According to DFT (PBEsol), MgLaPd4In2 (R-3m, #166) (remark: without LO-TO splitting) has a top optical phonon of 307 cm-1. According to MACE-MPA-0 (machine-learned potential), PtAg3 (R-3m, #166) (remark: without LO-TO splitting) has a top optical phonon of 154 cm-1. According to PET-OMat-S (machine-learned potential), RbKSe5 (Cm, #8) (remark: without LO-TO splitting) has a top optical phonon of 241 cm-1. According to PET-OMAD-S (machine-learned potential), MgTaRh2 (I4/mmm, #139) (remark: without LO-TO splitting) has a top optical phonon of 324 cm-1. At the DFT (PBEsol) level, Ca2WO5 (C2, #5) (remark: without LO-TO splitting) shows a top optical phonon of 815 cm-1. According to SevenNet-0 (machine-learned potential), Hf3Fe2Cu (P4/mmm, #123) (remark: without LO-TO splitting) has a top optical phonon of 174 cm-1. At the DFT (PBEsol) level, CsVSe2 (C2/c, #15) (remark: without LO-TO splitting) shows a top optical phonon of 358 cm-1. At the DFT (PBEsol) level, FeCo2Pt5Ni2 (P4/mmm, #123) (remark: without LO-TO splitting) shows a top optical phonon of 268 cm-1. According to DFT (PBEsol), TaW2Mo4 (Cm, #8) (remark: without LO-TO splitting) has a top optical phonon of 270 cm-1. According to PET-MAD-S 1.6 (machine-learned potential), SrAgCu2 (R3m, #160) (remark: without LO-TO splitting) has a top optical phonon of 195 cm-1. According to MEAM (force field), Ti5V7 (P-3m1, #164) (remark: without LO-TO splitting) has a top optical phonon of 355 cm-1. At the PET-OMat-S (machine-learned potential) level, MoPt4 (I4/m, #87) (remark: without LO-TO splitting) shows a top optical phonon of 166 cm-1. According to DFT (PBEsol), CsAc2F7 (Cmmm, #65) (remark: without LO-TO splitting) has a top optical phonon of 441 cm-1. According to DFT (PBEsol), LaVN2 (P3121) (remark: without LO-TO splitting) has a top optical phonon of 774 cm-1. According to DFT (PBEsol), AuAg2S2 (I4/mmm, #139) (remark: without LO-TO splitting) has a top optical phonon of 324 cm-1. According to SevenNet-0 (machine-learned potential), Nb6FeAs2 (P-62m, #189) (remark: without LO-TO splitting) has a top optical phonon of 225 cm-1. At the PET-OMat-S (machine-learned potential) level, Ba3Ga2Si4 (C2/m, #12) (remark: without LO-TO splitting) shows a top optical phonon of 380 cm-1. According to MACE-MPA-0 (machine-learned potential), Ag2CuSbSe4 (I-42m) (remark: without LO-TO splitting) has a top optical phonon of 189 cm-1. At the DFT (PBEsol) level, magnesium germanium nitride (MgGeN2) (P21/c, #14) (remark: without LO-TO splitting) shows a top optical phonon of 793 cm-1. At the DFT (PBEsol) level, La2FeCoCGe2 (Cm, #8) (remark: without LO-TO splitting) shows a top optical phonon of 855 cm-1. At the DFT (PBEsol) level, MoPt2Cu (P4/mmm, #123) (remark: without LO-TO splitting) shows a top optical phonon of 243 cm-1. At the MACE-MPA-0 (machine-learned potential) level, HfTaVC2 (R3m) (remark: without LO-TO splitting) shows a top optical phonon of 603 cm-1. At the DFT (PBEsol) level, Ca4FeO5 (I4/m, #87) (remark: without LO-TO splitting) shows a top optical phonon of 440 cm-1. According to DFT (PBEsol), LaNi4In6 (I-42m, #121) (remark: without LO-TO splitting) has a top optical phonon of 252 cm-1. According to rigid-ion Morse (force field), Fe2GeO5 (Cmcm, #63) (remark: without LO-TO splitting) has a top optical phonon of 964 cm-1. At the r2SCAN meta-GGA level, Zr6VGa2 (P-62m, #189) (remark: doubtful: it relaxed to a cell whose proportions differ from the given one's by over 8%; without LO-TO splitting) shows a top optical phonon of 280 cm-1. At the PET-MAD-S 1.6 (machine-learned potential) level, Ti3Ir2CuGaAl2 (Amm2) (remark: without LO-TO splitting) shows a top optical phonon of 341 cm-1. At the MACE-MPA-0 (machine-learned potential) level, cobalt antimonate (CoSb2O6) (P-31m, #162) (remark: not the ground state; without LO-TO splitting) shows a top optical phonon of 607 cm-1. According to DFT-LDA, NiSbAs (Pmn21, #31) (remark: without LO-TO splitting) has a top optical phonon of 277 cm-1. At the DFT (PBEsol) level, VCo4Ga3 (I4/mmm, #139) (remark: without LO-TO splitting) shows a top optical phonon of 283 cm-1. According to DFT (PBEsol), Cs2AuH5 (I4mm, #107) (remark: without LO-TO splitting) has a top optical phonon of 2040 cm-1. At the MACE-MPA-0 (machine-learned potential) level, Ti4CN3 (P2/c, #13) (remark: without LO-TO splitting) shows a top optical phonon of 677 cm-1.